Simulation summary

formula, space group, theory, result
Cr₂PAs, No. 31, LDA, density of states within about 0.2 eV of the Fermi energy 1.027 states/eV per atom; spin polarisation of the electronic states near the Fermi level 31.44 %; largest local spin magnetic moment μ_spin 0.826 μ_B
TiPdGe, No. 129, r2SCAN, density of states within about 0.2 eV of the Fermi energy 0.745 states/eV per atom
rock-salt zirconium nitride, -, revPBE, density of states within about 0.2 eV of the Fermi energy 0.341 states/eV per atom; mean Fermi speed 10.05 10⁵ m/s
NbWCN, No. 51, PBEsol, density of states within about 0.2 eV of the Fermi energy 0.243 states/eV per atom
LaIr₅, No. 191, MS2, density of states within about 0.2 eV of the Fermi energy 1.246 states/eV per atom
NiAs-type NbS, P63/mmc, MS2, density of states within about 0.2 eV of the Fermi energy 0.645 states/eV per atom; mean Fermi speed 5.599 10⁵ m/s
FeIrP, Amm2, PBE, density of states within about 0.2 eV of the Fermi energy 0.394 states/eV per atom; spin polarisation of the electronic states near the Fermi level -59.58 %; largest local spin magnetic moment μ_spin 2.353 μ_B
TiRu₂Ag, No. 225, PBEsol, density of states within about 0.2 eV of the Fermi energy 1.030 states/eV per atom; mean Fermi speed 3.112 10⁵ m/s